1. TiN (space group Fm-3m, No. 225), Ni solute, rich limits set by the pure elements or spontaneous vacancies, ignoring other compounds: optB86b-vdW on r²SCAN geometries (remark: the same calculation in r2SCAN missed its lab check; may not be converged with the cell's size; this route is in doubt) Q (V_Ti mechanism, equilibrium, Ti-rich, from the most stable site) 6.34 eV, N-rich equilibrium activation enthalpy of diffusion via V_Ti, with its most stable site as the zero of energy 2.39 eV
2. TiSi2 (space group Fddd, No. 70), Ni solute, rich limits set by the pure elements or spontaneous vacancies, ignoring other compounds: r2SCAN meta-GGA (remark: this method missed its lab check; this route is in doubt) Q (V_Ti mechanism, equilibrium, Ti-rich, from the most stable site) 9.70 eV, Si-rich equilibrium activation enthalpy of diffusion via V_Ti, with its most stable site as the zero of energy 6.48 eV